Computed values

At the PBEsol level, CaAg3Ga2 in P6/mmm shows an average DOS within approximately ±0.2 eV of the Fermi level of 0.413 states/eV per atom, a Hill-averaged shear modulus G$_{H}$ of 34.63 GPa, an aggregate Young's modulus Y (VRH) of 90.53 GPa, a C$_{11}$ of 118.7 GPa, a C$_{12}$ of 52.42 GPa and a C$_{13}$ of 55.77 GPa.
At the LDA level, Al1 As1 B3 P3 in Pmm2, #25 shows an average DOS within approximately ±0.2 eV of the Fermi level of 0.075 states/eV per atom.
At the LDA level, BaTi2N3 in Immm (on the lattice of CaTi2N3) shows an average DOS within approximately ±0.2 eV of the Fermi level of 0.276 states/eV per atom.
According to GAM, Al1 Cu1 Ga1 Ni1 in F$\bar{4}$3m, #216 has an average DOS within approximately ±0.2 eV of the Fermi level of 0.233 states/eV per atom, a ⟨v$_{F}$⟩ of 10.41 10⁵ m/s, a Hill-averaged shear modulus G$_{H}$ of 65.00 GPa, an aggregate Young's modulus Y (VRH) of 167.7 GPa, a C$_{11}$ of 164.3 GPa and a C$_{12}$ of 117.2 GPa.
At the r2SCAN level, Pt4AgTiCu4 in Pmmm (at 10 GPa) shows an average DOS within approximately ±0.2 eV of the Fermi level of 0.465 states/eV per atom.
At the r2SCAN level, Ag1 As2 Ba1 Zn1 in I$\bar{4}$m2, #119 shows an average DOS within approximately ±0.2 eV of the Fermi level of 0.397 states/eV per atom, a direction-averaged Drude plasma frequency of 3.567 eV, a Drude plasma frequency for light polarized in the basal plane of 3.392 eV, a c-axis unscreened plasma energy of 3.893 eV, a direction-averaged resistivity scaling figure of merit (ρ$_{0λ}$) of 21.91 10⁻¹⁶ Ω m² and an in-plane ρλ product of 22.78 10⁻¹⁶ Ω m².
According to LDA, Ga1 Ir1 Ru1 V1 in F$\bar{4}$3m, #216 (pressurized to 4.5 GPa) has an average DOS within approximately ±0.2 eV of the Fermi level of 1.112 states/eV per atom, a ⟨v$_{F}$⟩ of 1.748 10⁵ m/s, a DOS spin polarization near E$_{F}$ of 56.20 % and a maximum spin magnetic moment on a single atom of 0.665 Bohr magnetons.
At the HSE06 level, Cu1 Nb2 Sb3 in P$\bar{4}$m2, #115 (uniaxial [001] strain of -1.5%) shows an average DOS within approximately ±0.2 eV of the Fermi level of 0.439 states/eV per atom, an elastic strain energy of 2.669 meV per atom and an applied uniaxial stress (σ > 0 for tension) of -3.267 GPa.